* Pd₈ZnP₂ (No. 12): DFT-r2SCAN CIELAB lightness L* 79, redness (a*) 1, b* (CIELAB color) 2, chroma C* 2
* Ca₅Ag₅Zn₂ (No. 12): DFT-r2SCAN mean Bader charge on calcium atoms 1.36 e, mean Bader charge on silver atoms -1.16 e, mean Bader charge on zinc atoms -0.50 e
* LaTh₃As₄ (No. 65): r2SCAN+rVV10 interband ε_2 at 0.5 eV 4.9, interband ε_2 at 0.75 eV 1.8, interband ε_2 at 1 eV 1.5, interband ε_2 at 1.25 eV 1.2, interband ε_2 at 1.5 eV 1.2, interband ε_2 at 2 eV 3.8
* NiHf₂S₄ (No. 227): DFT-r2SCAN N(E_F) with SOC 0.20 per eV per atom, cohesive energy E_c including the spin-orbit interaction 5.52 eV atom⁻¹